{"compound": "single Ru adatom on Cu(100) with Mg in a quarter of its top layer", "method": "transition-state theory on RPBE with r2SCAN+rVV10's prefactor", "remark": "not checked against measurements; the adatom is metastable, as it's lower once it enters or rearranges the surface; the added element's arrangement is assumed", "rate constant k_hop(25 °C) per path, easiest direction [s⁻¹]": 0.43, "rate constant k_hop(100 °C) per path, easiest direction [s⁻¹]": 180, "rate constant k_hop(250 °C) per path, easiest direction [s⁻¹]": 170000, "rate constant k_hop(400 °C) per path, easiest direction [s⁻¹]": 7.9e+06}
{"compound": "single Mo adatom on W(110) with Mg in a quarter of its top layer", "method": "transition-state theory on PBEsol with r2SCAN+rVV10's prefactor", "remark": "not checked against measurements; the added element's arrangement is assumed", "rate constant k_hop(25 °C) per path, easiest direction [s⁻¹]": 1.7e-27, "rate constant k_hop(100 °C) per path, easiest direction [s⁻¹]": 1.8e-19, "rate constant k_hop(250 °C) per path, easiest direction [s⁻¹]": 2.6e-10, "rate constant k_hop(400 °C) per path, easiest direction [s⁻¹]": 3.2e-05}
{"compound": "a single Cu adatom on Ta(110) under 1.5% of biaxial compression", "method": "transition-state theory on PBEsol with r2SCAN+rVV10's prefactor", "remark": "not checked against measurements", "rate constant k_hop(25 °C) per path, easiest direction [s⁻¹]": 4.2e+06, "rate constant k_hop(100 °C) per path, easiest direction [s⁻¹]": 5.3e+07, "rate constant k_hop(250 °C) per path, easiest direction [s⁻¹]": 9.6e+08, "rate constant k_hop(400 °C) per path, easiest direction [s⁻¹]": 4.8e+09}
{"compound": "single Cu adatom on a 1-ML pseudomorphic Co overlayer on Ru(0001)", "method": "transition-state theory on r2SCAN+rVV10 with PBEsol's prefactor", "remark": "not checked against measurements; a lower site may have been missed; the program warned about an electronic state; the added element's arrangement is assumed; only a scale, as the barrier is under 3 kT", "rate constant k_hop(250 °C) per path, easiest direction [s⁻¹]": 2e+11, "rate constant k_hop(400 °C) per path, easiest direction [s⁻¹]": 3.4e+11}
{"compound": "isolated P adatom on Co(0001)", "method": "transition-state theory on r2SCAN+rVV10 with RPBE's prefactor", "remark": "this method missed its lab check on barriers; the program warned about an electronic state; only a scale, as the barrier is under 3 kT", "rate constant k_hop(100 °C) per path, easiest direction [s⁻¹]": 2.3e+11, "rate constant k_hop(250 °C) per path, easiest direction [s⁻¹]": 5.3e+11, "rate constant k_hop(400 °C) per path, easiest direction [s⁻¹]": 8.3e+11}
{"compound": "isolated Cl adatom on Ir(111)", "method": "transition-state theory on PBEsol with r2SCAN+rVV10's prefactor", "remark": "the same calculation in r2SCAN+rVV10 missed its lab check on barriers; only a scale, as the barrier is under 3 kT", "rate constant k_hop(400 °C) per path, easiest direction [s⁻¹]": 2.5e+11}
{"compound": "isolated Pt adatom on single-layer MoS2", "method": "transition-state theory on rev-vdW-DF2 with r2SCAN+rVV10's prefactor", "remark": "the same calculation in r2SCAN+rVV10 missed its lab check on barriers", "rate constant k_hop(25 °C) per path, easiest direction [s⁻¹]": 430, "rate constant k_hop(100 °C) per path, easiest direction [s⁻¹]": 43000, "rate constant k_hop(250 °C) per path, easiest direction [s⁻¹]": 8.1e+06, "rate constant k_hop(400 °C) per path, easiest direction [s⁻¹]": 1.5e+08}
{"compound": "single Co adatom on Mo(110) with W in a quarter of its top layer", "method": "transition-state theory on PBEsol with r2SCAN+rVV10's prefactor", "remark": "not checked against measurements; functionals disagree on its spin; the added element's arrangement is assumed", "rate constant k_hop(25 °C) per path, easiest direction [s⁻¹]": 35, "rate constant k_hop(100 °C) per path, easiest direction [s⁻¹]": 5400, "rate constant k_hop(250 °C) per path, easiest direction [s⁻¹]": 1.7e+06, "rate constant k_hop(400 °C) per path, easiest direction [s⁻¹]": 4.1e+07}
{"compound": "lone Ti ad-atom directly on TiN(100), with no layer in between", "method": "transition-state theory on r2SCAN+rVV10", "remark": "this method missed its lab check on barriers; the program warned about an electronic state", "rate constant k_hop(25 °C) per path, easiest direction [s⁻¹]": 700000, "rate constant k_hop(100 °C) per path, easiest direction [s⁻¹]": 1.4e+07, "rate constant k_hop(250 °C) per path, easiest direction [s⁻¹]": 4.2e+08, "rate constant k_hop(400 °C) per path, easiest direction [s⁻¹]": 2.8e+09}
{"compound": "isolated Rh adatom on Ti(0001)", "method": "transition-state theory on RPBE with PBEsol's prefactor", "remark": "the same calculation in r2SCAN+rVV10 missed its lab check on barriers", "rate constant k_hop(25 °C) per path, easiest direction [s⁻¹]": 8.7e+07, "rate constant k_hop(100 °C) per path, easiest direction [s⁻¹]": 6.9e+08, "rate constant k_hop(250 °C) per path, easiest direction [s⁻¹]": 7.2e+09, "rate constant k_hop(400 °C) per path, easiest direction [s⁻¹]": 2.7e+10}
{"compound": "a single Ge adatom on bare Si(100), with buckled dimers (p(2×2))", "method": "transition-state theory on PBEsol with r2SCAN+rVV10's prefactor", "remark": "the same calculation in r2SCAN+rVV10 missed its lab check on barriers; probably depends on the cell's size", "rate constant k_hop(25 °C) per path, easiest direction [s⁻¹]": 280000, "rate constant k_hop(100 °C) per path, easiest direction [s⁻¹]": 7.5e+06, "rate constant k_hop(250 °C) per path, easiest direction [s⁻¹]": 3.2e+08, "rate constant k_hop(400 °C) per path, easiest direction [s⁻¹]": 2.6e+09}
{"compound": "single Rh adatom on a pseudomorphic Co overlayer two atomic layers thick on Rh(111)", "method": "transition-state theory on r2SCAN+rVV10", "remark": "not checked against measurements; it's partly embedded in the top layer; the added element's arrangement is assumed; the prefactor is assumed, and may be tenfold off", "rate constant k_hop(25 °C) per path, easiest direction [s⁻¹]": 150000, "rate constant k_hop(100 °C) per path, easiest direction [s⁻¹]": 6.5e+06, "rate constant k_hop(250 °C) per path, easiest direction [s⁻¹]": 5e+08, "rate constant k_hop(400 °C) per path, easiest direction [s⁻¹]": 6e+09}